r2SCAN ΔSCF on r2SCAN+rVV10 geometries run on α-cristobalite SiO2(101) surface with 4.9 single silanol groups per nm², Sb atom (in Br2Sb; bonded to 2 Br, and to O of the surface) of the adsorbed product of the step O-H* + SbBr3 → O-SbBr2* + HBr, coverage 0.61 per nm² (remark: its lab check passed, but had no case like this; its calibration, in a metal, may not carry over; the product may have lower forms; less sure, as electrons probably drifted into a level that the hole pulls down) finished: binding energy Eb of the antimony 3d5/2 level with respect to the vacuum level of the surface without adsorbates (calibrated to one measured line) = 536.48 eV